Computed values

Calculations on sodium iron chloride (NaFeCl3) (#11) with r2SCAN+U+rVV10 yield a nearest-neighbour bond length d(Fe–Cl) of 2.37 Å and a nearest-neighbour bond length d(Na–Cl) of 2.67 Å.
With r2SCAN, we obtain for the Ta-W-Sn compound Ta14WSn (#65) a shortest Ta–Ta distance of 2.80 Å, a nearest-neighbour bond length d(Ta–W) of 2.81 Å and a nearest-neighbour bond length d(Ta–Sn) of 2.87 Å.
With r2SCAN, we obtain for lead titanium tungsten oxide (PbTiWO6) (#163) a nearest-neighbour bond length d(W–O) of 1.92 Å, a nearest-neighbour bond length d(Ti–O) of 1.96 Å and a nearest-neighbour bond length d(Pb–O) of 2.55 Å.
With r2SCAN, we obtain for the Pt-Ta-Al compound Pt2TaAl (#123) a nearest-neighbour bond length d(Pt–Al) of 2.62 Å and a nearest-neighbour bond length d(Pt–Ta) of 2.86 Å.
Calculations on AlSnPo (R-3m) with r2SCAN+rVV10 yield a nearest-neighbour bond length d(Al–Sn) of 2.64 Å and a nearest-neighbour bond length d(Al–Po) of 2.82 Å.
Calculations on KAu(SO4)2 (#15) with r2SCAN yield a nearest-neighbour bond length d(S–O) of 1.43 Å, a nearest-neighbour bond length d(Au–O) of 2.00 Å and a nearest-neighbour bond length d(K–O) of 2.76 Å.
Calculations on NbCoNiAl (F-43m) with r2SCAN yield a nearest-neighbour bond length d(Co–Al) of 2.58 Å, a nearest-neighbour bond length d(Nb–Co) of 2.58 Å and a nearest-neighbour bond length d(Nb–Ni) of 2.58 Å.
Calculations on thallium indium protactinium telluride (Tl2InPaTe4) (#10) with r2SCAN+rVV10 yield a nearest-neighbour bond length d(Pa–Te) of 3.06 Å, a nearest-neighbour bond length d(In–Te) of 3.11 Å and a nearest-neighbour bond length d(Tl–Te) of 3.38 Å.
With r2SCAN, we obtain for lanthanum zirconium iridium germanide (La2ZrIr4Ge3) (#115) a nearest-neighbour bond length d(Ir–Ge) of 2.50 Å, a nearest-neighbour bond length d(Zr–Ir) of 2.66 Å and a nearest-neighbour bond length d(La–Ge) of 3.23 Å.
With r2SCAN, we obtain for barium lutetium oxide (BaLu2O4) (#63) a nearest-neighbour bond length d(Lu–O) of 2.16 Å and a nearest-neighbour bond length d(Ba–O) of 2.60 Å.
With r2SCAN+rVV10, we obtain for Tl2TeSe3 (C2/c) a nearest-neighbour bond length d(Te–Se) of 2.57 Å and a nearest-neighbour bond length d(Tl–Se) of 3.14 Å.
Calculations on V6FeIn (Pm-3) with r2SCAN yield a shortest V–V distance of 2.26 Å, a nearest-neighbour bond length d(V–Fe) of 2.66 Å and a nearest-neighbour bond length d(V–In) of 2.72 Å.
With r2SCAN+U, we obtain for UO(AsO4) (#15) a nearest-neighbour bond length d(As–O) of 1.68 Å and a nearest-neighbour bond length d(U–O) of 2.07 Å.
Calculations on Ca6PtAg3 (P21/m) with r2SCAN yield a shortest Ag–Ag distance of 2.83 Å, a nearest-neighbour bond length d(Ca–Pt) of 2.95 Å, a nearest-neighbour bond length d(Ca–Ag) of 2.98 Å and a nearest-neighbour bond length d(Pt–Ag) of 2.98 Å.
With r2SCAN+rVV10, we obtain for Rb2CePuS4 (P2/m) a nearest-neighbour bond length d(Pu–S) of 2.83 Å, a nearest-neighbour bond length d(Ce–S) of 2.87 Å and a nearest-neighbour bond length d(Rb–S) of 3.32 Å.
With r2SCAN, we obtain for neodymium cobalt silicide (NdCo9Si2) (#141) a shortest Co–Co distance of 2.35 Å, a nearest-neighbour bond length d(Co–Si) of 2.36 Å and a nearest-neighbour bond length d(Nd–Co) of 3.06 Å.
Calculations on Hf2Pt (I4/mmm) with r2SCAN yield a nearest-neighbour bond length d(Hf–Pt) of 2.87 Å.
Calculations on aluminum plutonium americium oxide (Al2PuAmO6) (#121) with r2SCAN+U yield a nearest-neighbour bond length d(Al–O) of 1.89 Å, a nearest-neighbour bond length d(Am–O) of 2.47 Å and a nearest-neighbour bond length d(Pu–O) of 2.47 Å.
With r2SCAN, we obtain for V4ZnAlC2 (P-6m2) a nearest-neighbour bond length d(V–C) of 1.99 Å, a nearest-neighbour bond length d(V–Al) of 2.73 Å and a nearest-neighbour bond length d(V–Zn) of 2.73 Å.
With r2SCAN, we obtain for the Sr-Mg-Zn compound Sr2MgZn2 (#71) a shortest Zn–Zn distance of 2.61 Å, a nearest-neighbour bond length d(Mg–Zn) of 3.03 Å and a nearest-neighbour bond length d(Sr–Zn) of 3.34 Å.
Calculations on CaLa2PtAl3Ge2 (#38) with r2SCAN yield a nearest-neighbour bond length d(Pt–Al) of 2.69 Å, a nearest-neighbour bond length d(Al–Ge) of 2.85 Å, a nearest-neighbour bond length d(Ca–Pt) of 2.96 Å and a nearest-neighbour bond length d(La–Pt) of 3.04 Å.
Calculations on the K-Au-In compound KAu4In2 (#140) with r2SCAN yield a shortest Au–Au distance of 2.78 Å, a nearest-neighbour bond length d(Au–In) of 2.82 Å and a nearest-neighbour bond length d(K–Au) of 3.40 Å.
Calculations on the Hf-Ni-Ga compound Hf3Ni8Ga (#160) with r2SCAN yield a shortest Ni–Ni distance of 2.38 Å, a nearest-neighbour bond length d(Ni–Ga) of 2.67 Å and a nearest-neighbour bond length d(Hf–Ni) of 2.71 Å.
Calculations on the Ba-Sr-Al compound BaSr2Al (#123) with r2SCAN yield a nearest-neighbour bond length d(Sr–Al) of 3.44 Å and a shortest Ba–Ba distance of 4.04 Å.
Calculations on zirconium iron cobalt phosphide (Zr4FeCoP2) (#6) with r2SCAN yield a nearest-neighbour bond length d(Co–P) of 2.31 Å, a nearest-neighbour bond length d(Fe–P) of 2.35 Å, a nearest-neighbour bond length d(Zr–Co) of 2.64 Å and a nearest-neighbour bond length d(Zr–Fe) of 2.67 Å.
Calculations on Zr2SeS2 (#71) with r2SCAN yield a nearest-neighbour bond length d(Zr–S) of 2.56 Å and a nearest-neighbour bond length d(Zr–Se) of 2.70 Å.
With r2SCAN, we obtain for the Sr-Ni-Cu-Ga compound SrNiCu2Ga4 (#166) a nearest-neighbour bond length d(Cu–Ga) of 2.49 Å, a nearest-neighbour bond length d(Ni–Ga) of 2.52 Å and a nearest-neighbour bond length d(Sr–Ga) of 3.21 Å.
Calculations on rubidium cerium yttrium sulfide (Rb2CeY2S6) (#12) with r2SCAN+rVV10 yield a nearest-neighbour bond length d(Ce–S) of 2.73 Å, a nearest-neighbour bond length d(Y–S) of 2.74 Å and a nearest-neighbour bond length d(Rb–S) of 3.33 Å.
Calculations on CaAgZn (Imm2) with r2SCAN yield a nearest-neighbour bond length d(Ag–Zn) of 2.65 Å, a nearest-neighbour bond length d(Ca–Zn) of 3.14 Å and a nearest-neighbour bond length d(Ca–Ag) of 3.16 Å.
With r2SCAN, we obtain for Ba2InF8 (P-1) a shortest F–F distance of 1.99 Å, a nearest-neighbour bond length d(In–F) of 2.07 Å and a nearest-neighbour bond length d(Ba–F) of 2.65 Å.
Calculations on TaHI6 (#2) with r2SCAN+rVV10 yield a nearest-neighbour bond length d(H–I) of 1.91 Å and a nearest-neighbour bond length d(Ta–I) of 2.71 Å.
With r2SCAN, we obtain for the Sc-Pd-Zn compound Sc2Pd4Zn3 (#12) a shortest Zn–Zn distance of 2.52 Å, a nearest-neighbour bond length d(Pd–Zn) of 2.68 Å and a nearest-neighbour bond length d(Sc–Pd) of 2.72 Å.